Simulation summary

Within r²SCAN-L, HfTiSe2Te2 (space group P3m1) (+1% biaxial strain in the (0001) plane) is found to have a mean density of states in a window of roughly ±0.2 eV centred on E_F of 0.276 states/eV per atom. Within PBEsol, Al2CS (space group P-4m2) ([001], [110] shear strain component = +4.5%) is found to have an energy relative to the unstrained structure of 7.928 meV per atom and a shear stress of 3.721 GPa. ordered AuMg0.5Zn0.5 (space group P4/mmm) was studied in r2SCAN, where its minimum optical phonon frequency ω_min at the Γ point (imaginary modes negative) equals 58.73 1/cm. Within LDA, ordered Cd0.5Zn0.5S0.5Se0.5 (space group R3m) is found to have a minimum optical phonon frequency ω_min at the Γ point (imaginary modes negative) of 29.02 1/cm. Within rev-vdW-DF2, CaZr2Ir2 (space group I4/mmm) is found to have a mean atomic volume of 22.5 Å³/atom. YZr2Ni2 (space group I4/mmm) (on the lattice of YTa2Ni2) was studied in LDA, where its theoretical band-gap energy equals 0.00 eV. Within vdW-DF2, L10 NiFe is found to have a minimum optical phonon frequency ω_min at the Γ point (imaginary modes negative) of 174.4 1/cm. VTa3Nb2C3 (space group P3m1) was studied in HSE06 (remark: doubtful), where its mean density of states in a window of roughly ±0.2 eV centred on E_F equals 0.230 states/eV per atom. Within PBEsol, Ta3NbN4 (space group Pmm2) is found to have a heat of formation of -1.34 eV/atom. Within HISS, CsNaK2I4 (space group P2/m) is found to have a theoretical band-gap energy of 4.94 eV. Sr2F2ClBr (space group P4mm) was studied in HLE16, where its average electronic part of the relative permittivity equals 2.526, its polarization-averaged long-wavelength refractive index equals 1.589 and its Δn (n_e − n_o) equals -0.030. Within r2SCAN, NiCu (space group P-6m2) (in the unit cell of PdCu) is found to have an average nearest-neighbor distance of 2.635 Å and a mean distance d_avg of the 12 nearest atoms from the Ni site of 2.667 Å.